First-principles data

DFT-PBEsol predicts that NaAl₂S₃I (space group Cm) (remark: doubtful) has a harmonic mean of the directional hole effective masses of 0.727 m_0.
DFT-r2SCAN gives KLiCdS2 (space group P3m1) a harmonic mean of the directional hole effective masses of 0.762 m_0.
DFT-r2SCAN gives MgAg₂SnS₄ (space group P-42m) a harmonic mean of the directional hole effective masses of 0.483 m_0.
DFT-r2SCAN gives ZnGa2STeSe2 (space group P1) a harmonic mean of the directional hole effective masses of 0.351 m_0, a maximum zone-centre phonon frequency ω_max of the modelled cell of 327.0 cm-1 and a mixing enthalpy with respect to P1 ZnGa₂SSe₃ and P1 ZnGa₂STe₃ of 8.258 meV atom⁻¹.
AM05 gives LaNiBi (space group F-43m) a harmonic mean of the directional hole effective masses of 0.179 m_0, a shear modulus (VRH average) of 42.60 GPa, a polycrystalline Young's modulus (Hill) of 108.3 GPa, a C11 of 178.5 GPa and a C12 of 29.48 GPa.
DFT-r2SCAN predicts that Sr₆ZrO₈ (space group Fm-3m) (remark: doubtful) has a harmonic mean of the directional hole effective masses of 1.353 m_0.
DFT-r2SCAN predicts that Li₅PS (space group P4/mmm) has a harmonic mean of the directional hole effective masses of 0.455 m_0.
vdW-DF3-opt2 gives P₈SeS₃ (space group Cm) a harmonic mean of the directional hole effective masses of 0.267 m_0 and a mixing enthalpy with respect to P21/m P₂Se and P21/m P₂S of 0.140 meV atom⁻¹.
DFT-r2SCAN predicts that Mg2PbSnS4 (space group P2/m) has a harmonic mean of the directional hole effective masses of 0.342 m_0.
AK13 gives CaMg₂Se₃ (space group P-3m1) a harmonic mean of the directional hole effective masses of 0.604 m_0.
WC gives TiSiO₄ (space group P2/c) a harmonic mean of the directional hole effective masses of 1.679 m_0.
DFT-PBEsol predicts that Na4H4TeS3 (space group Cm) has a harmonic mean of the directional hole effective masses of 0.944 m_0.